## CoNiB2 (Amm2, no. 38)
DFT-PBE results
transverse speed of sound in a polycrystal: 4.232 km/s
elastic Debye temperature: 705.2 K

## BaPd2PAs (P4mm)
DFT-PBE results
lattice constant a: 4.354 Å
lattice constant c: 5.782 Å
density: 6.911 g/cm³
mean distance to the nearest neighbour: 2.664 Å
mean distance from As to its 5 nearest neighbours: 2.606 Å

## Sn3CSi20 (P3m1, no. 156)
DFT (r2SCAN) results
remark: doubtful: it includes the strain energy of another functional's geometry
energy of mixing from SnSi5 and CSi5 in the P3m1 structure: -12.71 meV/atom

## Ag2CuAl2 (Immm), (010) surface, 3.9 Å film
DFT (LDA) results
density of states within about 0.2 eV of the Fermi level: 0.535 states/eV per atom

## NbMoN2 (11-20) (P-6m2, no. 187), 8.8 Å film
DFT-PBE results
density of states within about 0.2 eV of the Fermi level: 0.375 states/eV per atom

## Nb2W2MoS10 (Cm, no. 8)
r²SCAN+D3(BJ) results
volume: 18.3 Å³/atom

## CdAl (R-3m), (10-10) surface, 4.3 Å film
DFT-PBE results
remark: doubtful: it includes the strain energy of another functional's geometry
surface energy: 0.54 J/m2

## InGaAsBi (11-20) (R3m, no. 160), 8.8 Å film
DFT-PBE results
computed smallest direct gap: 0.653 eV

## ordered Ga0.5Al0.5As (P1, no. 1), neutral As-on-Ga antisite (site 3 of 3), 24-atom cell, from the pure elements
PBEsol+D3(BJ) results
remark: doubtful: it includes the strain energy of another functional's geometry
formation energy: 2.04 eV

## beta-antimony tetroxide (001) (C2/c, no. 15), 9.1 Å film
LAK results
work function: 5.24 eV

## rutile VO2 (P42/mnm), (100) surface, 11.3 Å film
SevenNet-l3i5 (machine-learned potential) results
surface energy: 0.93 J/m2

## Sc5AlN6 (C2/m), (100) surface, 6.6 Å film
PET-MAD-S 1.6 (machine-learned potential) results
surface energy: 1.33 J/m2